Ba1 O10 U4 in No. 139 by r2SCAN+U => volume per atom 14.0 Å³/atom
BaPdPt in Imma by r2SCAN meta-GGA => average atomic basin volume of barium from Bader analysis 22.3 Å^3, average atomic basin volume of palladium from Bader analysis 19.5 Å^3, average atomic basin volume of platinum from Bader analysis 22.3 Å^3
Cu1 O1 Sc1 Se1 in No. 129 by r2SCAN meta-GGA => bulk modulus divided by modulus of rigidity 2.75, longitudinal wave velocity 5.11 km s⁻¹, v_t 2.53 km s⁻¹, average acoustic velocity 2.84 km s⁻¹, Debye temperature θ_D 344 K, minimum lattice thermal conductivity 0.94 W/(m K)
Cl2 F1 In1 Mn1 in No. 123 by r2SCAN+U shifted to the HSE06 gap => ordinary refractive index at 589 nm 2.16, n (E ∥ c, λ = 589 nm) 2.19
C1 Li1 Mn1 Na1 O7 P1 in No. 4 by r2SCAN+U => magnetic moment 0.33 Bohr magnetons per atom
La1 Rh2 Si2 in No. 139 by r2SCAN meta-GGA => ρλ along the worst axis 20.3 ×10⁻¹⁶ Ω m²
Al2 C1 Rh1 Ti3 in No. 227 by r2SCAN meta-GGA => interband imaginary permittivity ε″ at 3 eV 14, interband imaginary permittivity ε″ at 5 eV 8.6
In1 La1 N1 Sr2 in No. 123 by r2SCAN+rVV10 => zz component of the Sr electric-field-gradient tensor in its principal axis system -11.3 ×10²¹ V/m², EFG asymmetry parameter η at the Sr site 0.09, Sr quadrupolar coupling magnitude 83.2 MHz, highest NQR transition frequency for Sr 13.9 MHz, zz component of the La electric-field-gradient tensor in its principal axis system -40.8 ×10²¹ V/m², EFG asymmetry parameter η at the La site 0.00
Cu1 Hf1 Si2 in No. 129 by r2SCAN meta-GGA => free-carrier plasma frequency 4.44 eV, square root of the mean-square Fermi velocity 5.78 ×10⁵ m/s, product of resistivity and mean free path 15.3 ×10⁻¹⁶ Ω m², ħω_p,min 3.66 eV, maximum plasma frequency 4.78 eV, best-axis ρλ 13.4 ×10⁻¹⁶ Ω m²
C9H21Bi in No. 7 by r2SCAN+rVV10 => conduction-band effective mass 1.50 m_0
N2 Ti1 Y1 in No. 166 by r2SCAN meta-GGA => interband imaginary permittivity ε″ at 0.5 eV 20, interband imaginary permittivity ε″ at 0.75 eV 13, interband imaginary permittivity ε″ at 1 eV 6.1, interband imaginary permittivity ε″ at 1.25 eV 4.4, interband imaginary permittivity ε″ at 1.5 eV 3.5, interband imaginary permittivity ε″ at 2 eV 2.4
La2Ni3IrSi4 in P4mm by r2SCAN meta-GGA => avg. Bader charge (La) 1.56 e, avg. Bader charge (Ni) -0.58 e, avg. Bader charge (Ir) -1.99 e, avg. Bader charge (Si) 0.15 e
Sr2Mg15Zn2 in R-3m by r2SCAN meta-GGA => electron population outside the atomic regions per formula unit 11.90
Ta8 Zn1 in No. 139 by r2SCAN meta-GGA => shear modulus G 54.5 GPa, Young's modulus 149 GPa, Poisson ratio (ν) 0.37, crystal density 15.8 g cm⁻³, hydrostatic bulk modulus 192 GPa, universal anisotropy index (5G_V/G_R + K_V/K_R − 6) 1.2
Ru1 Te2 Ti6 in No. 189 by r2SCAN meta-GGA => computed band gap including spin-orbit coupling 0.00 eV
Na2LiHgCl5 in Cmc21 by r2SCAN+rVV10 => nearest-neighbour bond length d(Li–Cl) 2.29 angstrom, nearest-neighbour bond length d(Hg–Cl) 2.57 angstrom, nearest-neighbour bond length d(Na–Cl) 2.80 angstrom